- amorphous Ga2O3, Ga atom (bonded to 5 O; 2.94 Å from the defect) at an O vacancy with one H 2.9 Å away (charge -1; as H on metal; the missing O was bonded to 3 Ga; the metals nearest to the vacant site are Ga at 1.3 Å, Ga at 1.6 Å, Ga at 2.6 Å, Ga at 3.5 Å and Ga at 3.5 Å): r2SCAN (remark: such values missed their lab check; a learned potential made the glass; metals trap two of the electrons) NQCC C_Q for Ga-71 -12.6 MHz, asymmetry parameter of the nuclear quadrupole interaction 0.78
- a-InGaO (In:Ga = 1:5), Ga atom (bonded to 5 O; 3.41 Å from the defect) at an O vacancy (charge 0; the missing O was bonded to 3 Ga; nearest metals Ga at 1.4 Å, Ga at 1.7 Å, Ga at 2.8 Å, Ga at 3.1 Å and Ga at 3.3 Å): HSE06 on r2SCAN geometries (remark: such values missed their lab check; a learned potential made the glass; includes a lasting rearrangement of the glass) NQCC C_Q for Ga-71 -13.1 MHz
- a-GaZnO (Ga:Zn = 5:1), Ga atom (bonded to 4 O; 3.93 Å from the defect) at two interstitial H from a split H2 (charge 0; as one H on metal and a hydroxyl; the metals nearest to either H are Ga at 1.6 Å, Ga at 2.4 Å, Ga at 2.5 Å, Zn at 2.8 Å and Ga at 3.0 Å): r2SCAN (remark: such values missed their lab check; a learned potential made the glass) NQCC C_Q for Ga-71 21.8 MHz, asymmetry parameter of the nuclear quadrupole interaction 0.79
- amorphous In-Ga-Zn-O (In:Ga:Zn = 1:4:1), Ga atom (bonded to 4 O; 3.50 Å from the defect) at interstitial H (charge -1; as H on metal; nearest metals Ga at 1.6 Å, Ga at 2.1 Å, In at 3.1 Å, Ga at 3.3 Å and Ga at 3.4 Å): HSE06 on r2SCAN geometries (remark: such values missed their lab check; a learned potential made the glass; usually not the lowest form at this charge; includes a lasting rearrangement of the glass) NQCC C_Q for Ga-71 20.2 MHz
- a-GaZnO (Ga:Zn = 2:1), Ga atom (bonded to 4 O at 1.79 to 1.89 Å) (the lower in coupling of 2 such), defect-free, melt-quenched sample 3: r2SCAN (remark: such values missed their lab check; a learned potential made the glass; the sign means little, as η is near 1) NQCC C_Q for Ga-71 -21.3 MHz, asymmetry parameter of the nuclear quadrupole interaction 0.94
- amorphous In-Ga-Zn-O (In:Ga:Zn = 1:2:1), Ga atom (bonded to 5 O; 2.53 Å from the defect) at interstitial H (charge +1; as a hydroxyl; nearest metals Ga at 2.4 Å, Ga at 2.5 Å, Zn at 2.9 Å, In at 3.1 Å and Ga at 3.2 Å): LAK on r2SCAN geometries (remark: such values missed their lab check; a learned potential made the glass) NQCC C_Q for Ga-71 -24.5 MHz
- a-InGaO (In:Ga = 1:1), Ga atom (bonded to 4 O; 2.50 Å from the defect) at interstitial H (charge +1; as a hydroxyl; nearest metals Ga at 2.5 Å, In at 2.7 Å, In at 2.7 Å, Ga at 2.8 Å and In at 3.1 Å): HSE06 on r2SCAN geometries (remark: such values missed their lab check; a learned potential made the glass) NQCC C_Q for Ga-71 -20.4 MHz
- a-InGaO (In:Ga = 1:2), Ga atom (bonded to 4 O; 2.00 Å from the defect) at an O vacancy holding one H (charge -1; as H on metal; the missing O was bonded to 3 Ga; nearest metals Ga at 2.0 Å, Ga at 2.0 Å, Ga at 2.6 Å, In at 3.2 Å and Ga at 3.3 Å): r2SCAN (remark: such values missed their lab check; a learned potential made the glass; metals trap two of the electrons, and in HSE06 such forms are almost never as stable as charge +1) NQCC C_Q for Ga-71 32.7 MHz, asymmetry parameter of the nuclear quadrupole interaction 0.11
- amorphous In-Ga-Zn-O (In:Ga:Zn = 1:1:2), Ga atom (bonded to 4 O at 1.82 to 1.86 Å) (the 2nd highest in coupling of 3 such), defect-free, melt-quenched sample 7: HSE06 on r2SCAN geometries (remark: such values missed their lab check; a learned potential made the glass) NQCC C_Q for Ga-71 -10.3 MHz
- a-GaZnO (Ga:Zn = 1:2), Ga atom (with a share of the trapped electrons; neighbours O at 1.87, 1.89 and 1.93 Å; nearest metal Zn at 2.43 Å; 4.1 Å from the defect) at interstitial H (charge -1; as a hydroxyl; nearest metals Ga at 2.3 Å, Zn at 2.4 Å, Zn at 2.6 Å, Zn at 2.7 Å and Zn at 3.0 Å): r2SCAN (remark: such values missed their lab check; a learned potential made the glass; metals trap two of the electrons, and in HSE06 such forms are almost never as stable as charge +1; includes a lasting rearrangement of the glass) NQCC C_Q for Ga-71 -14.9 MHz, asymmetry parameter of the nuclear quadrupole interaction 0.86
- amorphous In-Ga-Zn oxide (In:Ga:Zn = 1:3:6), Ga atom (bonded to 6 O; to 5 O without the defect; 2.68 Å from the defect) at interstitial H (charge -1; as a hydroxyl; nearest metals Zn at 2.5 Å, Ga at 2.5 Å, Zn at 2.5 Å, Ga at 2.7 Å and Zn at 3.0 Å): r2SCAN (remark: such values missed their lab check; a learned potential made the glass; metals trap two of the electrons, and in HSE06 such forms are almost never as stable as charge +1; includes a lasting rearrangement of the glass) NQCC C_Q for Ga-71 -16.0 MHz, asymmetry parameter of the nuclear quadrupole interaction 0.21
- amorphous Ga-Zn oxide (Ga:Zn = 1:5), Ga atom (with a share of the trapped electrons; neighbours O at 1.91, 1.93 and 2.00 Å; nearest metal Zn at 2.60 Å; 1.48 Å from the defect) at an O vacancy (charge 0; the missing O was bonded to 1 Ga and 2 Zn; nearest metals Ga at 1.5 Å, Zn at 1.5 Å, Zn at 2.2 Å, Zn at 3.2 Å and Zn at 3.6 Å): LAK on r2SCAN geometries (remark: such values missed their lab check; a learned potential made the glass) NQCC C_Q for Ga-71 -21.9 MHz, asymmetry parameter of the nuclear quadrupole interaction 0.53